Computed values

Calculations on TaRhIrPd (space group Pmmm, no. 47) with DFT-r2SCAN yield a number of electrons in occupied 5d states per Ta atom of 3.7, a band center ε_5d − EF of occupied Ta states of -3.67 eV, a number of electrons in occupied 4d states per Rh atom of 8.3, a band center ε_4d − EF of occupied Rh states of -3.04 eV, a number of electrons in occupied 5d states per Ir atom of 7.9 and a band center ε_5d − EF of occupied Ir states of -3.31 eV.
Calculations on K2AgCl2F2 (space group Cmce, no. 64) with DFT-r2SCAN yield a number of electrons in occupied 2p states per F atom of 5.7 and a mean energy of the filled fluorine 2p states measured from the valence band edge of -3.38 eV.
With r2SCAN+rVV10, we obtain for YMgScSe4 (space group Imma, no. 74) a number of electrons in occupied 4d states per Y atom of 1.8, a number of electrons in occupied 3d states per Sc atom of 1.6, a number of electrons in occupied 4p states per Se atom of 4.9 and a mean energy of the filled selenium 4p states measured from the valence band edge of -1.93 eV.
With DFT-r2SCAN, we obtain for BaPd2Sb2 (space group P4/nmm, no. 129) a number of electrons in occupied 5p states per Ba atom of 6.0, a band center ε_5p − EF of occupied Ba states of -13.46 eV, a number of electrons in occupied 4d states per Pd atom of 9.4, a band center ε_4d − EF of occupied Pd states of -3.11 eV, a number of electrons in occupied 5s states per Sb atom of 1.7 and a band center ε_5s − EF of occupied Sb states of -9.46 eV.
With DFT-r2SCAN, we obtain for RbSc(SO4)2 (space group P-3m1, no. 164) a number of electrons in occupied 4p states per Rb atom of 6.0, a mean energy of the filled rubidium 4p states measured from the valence band edge of -7.89 eV, a number of electrons in occupied 3d states per Sc atom of 1.2, a mean energy of the filled scandium 3d states measured from the valence band edge of -4.12 eV, a number of electrons in occupied 3p states per S atom of 1.2 and a mean energy of the filled sulfur 3p states measured from the valence band edge of -6.05 eV.
Calculations on LaCo2Sn2 (space group P4/nmm, no. 129) with DFT-r2SCAN yield a number of electrons in occupied 5s states per Sn atom of 1.4, a band center ε_5s − EF of occupied Sn states of -7.71 eV, a number of electrons in occupied 5p states per Sn atom of 3.0 and a band center ε_5p − EF of occupied Sn states of -2.82 eV.
With DFT-r2SCAN, we obtain for Pd2PtGa (space group Fmmm, no. 69) a number of electrons in occupied 4p states per Ga atom of 2.0 and a band center ε_4p − EF of occupied Ga states of -4.20 eV.
With DFT-r2SCAN, we obtain for Fe6NiGe (space group C2/m, no. 12) a number of electrons in occupied 4p states per Ge atom of 3.4 and a band center ε_4p − EF of occupied Ge states of -4.68 eV.